Computed values

Within Boltzmann equation in r²SCAN, SrMgCl4 (space group I41/a) is found to have a proportion of the phonon thermal conductivity due to interband tunnelling at 300 K in r2SCAN of 21.9 %, a max/min LTC anisotropy at 300 K (DFT-r2SCAN + BTE) of 1.11, a lattice thermal conductivity along the least conductive direction at 300 K (BTE, r2SCAN) of 1.12 W/(m·K), a mean relative phonon linewidth at 300 K (r2SCAN) of 4.2 % and an average κ_L at 300 K (BTE, r2SCAN) of 1.21 W/(m·K). Mg2Cd3Se5 (space group I-4m2, #119) was studied in r²SCAN, for one domain at 0 K, where its magnitude of d_33 along [001] equals 0.0 pC/N. Within r²SCAN, low-temperature Ni3Sn2 is found to have a net magnetization of 0.00 Bohr magnetons per atom. A (2 1 0)-oriented surface of Cs2Rb2O (space group Pbam, #55) was studied in r²SCAN+rVV10, where its γ_surf equals 0.15 J/m2. Within Boltzmann equation in r²SCAN, with O's mass set to 64, CaFeOSe (space group Pnma, #62) (temperature: 300, mass of: O, mass: 64.0) (remark: without scattering by spins) is found to have a b-axis lattice thermal conductivity at 300 K (BTE, r2SCAN) with the atomic mass of one element changed of 4.88 W/(m·K) and a κ_ph ∥ c (300 K, phonon BTE, DFT-r2SCAN, modified mass for one element) of 3.56 W/(m·K). Within HSE06, In2Ga4O9 (space group P-3c1, #165) is found to have a V/N of 10.6 A^3/atom. Zr3Al4C6 (space group R-3m, #166) was studied in r²SCAN, with independent particles, where its extinction coefficient κ of the film at a wavelength of 365 nm equals 1.31 and its film n at 365 nm equals 2.81. Within r²SCAN, Ba3Sc4O9 (space group R-3m, #166) is found to have an E_form of -3.52 eV atom⁻¹. Within perturbation theory (r²SCAN), calcite-type indium(III) borate is found to have an electronic relative permittivity ε_el provided to AMSET of 3.4. barium metaniobate (space group Pmma, #51) was studied in HSE06 with spin-orbit coupling, where its HSE06 direct–fundamental gap difference including SOC equals 0.61 eV and its HSE06 band gap reduction due to spin-orbit coupling equals 0.00 eV. Within r²SCAN, a (1 0 0)-oriented surface of SrZnBi2 (space group I4/mmm, #139) is found to have a γ_surf of 0.48 J/m2. Within r²SCAN+U, with HSE06's ε∞, LaMoO4 (space group C2/c) is found to have a highest optical phonon frequency for q → 0 including the nonanalytic term of 822 cm⁻¹. Li12RhZn6 (space group R-3, #148) was studied in r²SCAN+rVV10, where its D_calc equals 3.13 g cm⁻³, its formation energy with respect to competing phases equals 34 meV per atom, its E_coh equals 1.99 eV atom⁻¹ and its electronic density of states at the Fermi level N(E_F) equals 0.38 per eV per atom. La4O (space group Pm-3m, #221) was studied in r²SCAN+rVV10, where its D_calc equals 6.88 g cm⁻³, its formation energy with respect to competing phases equals 18 meV per atom, its E_coh equals 5.19 eV atom⁻¹ and its electronic density of states at the Fermi level N(E_F) equals 1.07 per eV per atom. Within r²SCAN+rVV10, yttrium platinum bismuth (space group F-43m, #216) is found to have a bulk modulus B of 101 GPa. Within r²SCAN, MnCo (space group Pm-3m) is found to have a V/N of 11.5 A^3/atom.